Computed values

compound  space group  system  theory  remark  result
In2Ga2STe5  Cm  +3% biaxial strain in the (100) plane  GGA-PBEsol  -  volume 33 Å³ per atom
Al3 Y2  Cmcm, No. 63  -  PET-OMat-S (machine-learned potential)  -  formation energy -0.5 eV per atom
ordered Hg0.75Zn0.25S0.5Te0.5  P3m1, No. 156  -  WC  doubtful: it includes the strain energy of another functional's geometry  formation energy -0.2 eV per atom
Co9 Fe1 Ni2  P3m1, No. 156  -  PBEsol+SOC  -  magnetic moment 1.5 μB per atom